Computed values

Q: What does r2SCAN meta-GGA give for rhodium?
A: The Rh 4d orbital occupancy per atom is 8.1 and the band center ε_4d − E_F of occupied Rh states is -3.15 eV.

Q: What does r2SCAN meta-GGA give for MnPt6Au in P4/mmm, no. 123?
A: The (ρλ)_max (worst transport axis) is 11.8 ×10⁻¹⁶ Ω m².